First-principles data

DD-RSH-CAM predicts that an O_Sb center in Ga4SbAs3 in P-43m (remark: further charges may be stable) has a transition level above valence band (+1/-1) of 0.71 eV and a transition level below conduction band (+1/-1) of 0.20 eV.
HSE06 predicts that an O_N center in Si2(CN2)N2 in Aea2 (site multiplicity 8, Wyckoff letter b, coordinates 0.03, 0.09, 0.06) has a transition level above valence band (+1/0) of 2.81 eV, a transition level below conduction band (+1/0) of 2.98 eV, a transition level above valence band (0/-1) of 3.88 eV and a transition level below conduction band (0/-1) of 1.91 eV.
r2SCAN with HSE06 band edges predicts that Be on B's site in SrMgB2O5 in P21/c (site 4e at 0.18 0.09 0.43) has a transition level above valence band (+1/0) of 0.94 eV, a transition level below conduction band (+1/0) of 5.69 eV, a transition level above valence band (0/-1) of 1.63 eV and a transition level below conduction band (0/-1) of 5.00 eV.
r2SCAN with HSE06 band edges gives a H_i center in BiCuOSe in P4/nmm (remark: further charges may be stable) a transition level above valence band (+1/-1) of 1.04 eV and a transition level below conduction band (+1/-1) of 0.09 eV.
HSE06 gives Cl on O's site in La2Zr2O7 in C2/m (site 2c at 0 0 0.5) a transition level above valence band (+1/0) of 5.00 eV, a transition level below conduction band (+1/0) of 0.64 eV, a transition level above valence band (0/-1) of 5.18 eV and a transition level below conduction band (0/-1) of 0.46 eV.
DD-RSH-CAM predicts that a N_O center in SnB2O3F2 in P31m has a transition level above valence band (0/-1) of 2.32 eV and a transition level below conduction band (0/-1) of 4.86 eV.
HSE06 gives a Mo_V center in V2O5 in Pnma (on the 4c site with fractional coordinates (0.37, 0.25, 0.02)) a transition level above valence band (+1/0) of 2.68 eV and a transition level below conduction band (+1/0) of 0.88 eV.
r2SCAN with HSE06 band edges gives a Cl_S center in changchengite (BiIrS) (remark: further charges may be stable) a transition level above valence band (+1/0) of 1.39 eV and a transition level below conduction band (+1/0) of 0.01 eV.